formula, symmetry, system, functional, remark, result
Pd3In, Pm-3m, -, r2SCAN-L, -, density of states N(E) averaged over approximately EF ± 0.4 eV 0.767 states/eV per atom
(010) orthorhombic CrMo4W4 surface, Fmmm, 9.3 Å thin film, vdW-DF-C09, -, vacuum work function 4.0 eV
rhombohedral O12V6W, R-3, -, r2SCAN, -, net magnetization 0.6 μB/atom
VCo2Si3, R3m, "Mn substituting for Co (next to 5 Si and 3 V), 1 in 8", r2SCAN, -, ΔE_sub 1.6 eV
pyrochlore calcium pyrotantalate, -, "Se substitutional on O (Se_O) (next to 2 Ta), substituted fraction x = 1/28", HSE06, -, ΔE_sub 6.0 eV
(001) orthorhombic Ge6TaV2 surface, C222, 13.2 Å thin film, r2SCAN, -, vacuum work function 4.5 eV
(0001) rhombohedral Co3Fe2 surface, R-3m, 8.1 Å thin film, WC, -, net magnetization 2.1 μB/atom
(010) monoclinic Al3InSb4 surface, Cm, 11.1 Å thin film, HSE12, -, theoretical minimum vertical band gap 1.673 eV
IrRh4, R-3m, "(10-11) surface, 9.3 Å film", PET-OMAD-S (machine-learned potential), -, surface formation energy 2.7 J/m^2
monoclinic As2Te5, C2/m, "neutral Te vacancy (V_Te) (2-fold site), 35-atom supercell, As-rich conditions", vdW-DF, doubtful: it includes the strain energy of another functional's geometry, E_f 0.5 eV
monoclinic Cu2SbTe3, Cc, -, r2SCAN, -, lattice parameter a 6.988 Å; b-axis lattice constant 14.64 Å; c-axis lattice parameter 7.087 Å
monoclinic C7Nb2Si3Ti2, Cm, -, SG4, -, density of states N(E) averaged over approximately EF ± 0.4 eV 0.295 states/eV per atom
BiSbAs2, Pm, -, PBEsol, -, V/N 26 Å3/atom
monoclinic NiO4Te, P21/c, "N substitutional on O (N_O) (next to 2 Ni and 1 Te), substituted fraction x = 1/24", r2SCAN, -, cell spin magnetic moment 1 μB; maximum atom-resolved spin moment 1.705 μB
tetragonal Al3Co2, I4/mmm, -, r2SCAN, -, V/N 12 Å3/atom
hexagonal CuGaGeZr6, P-6, -, PBEsol, -, "density of states N(E) averaged over approximately EF ± 0.4 eV 1.139 states/eV per atom; energy of mixing ΔE_mix (reference states: Zr6CuGa2 and Zr6CuGe2, both in space group P-62m) -0.455 meV/atom"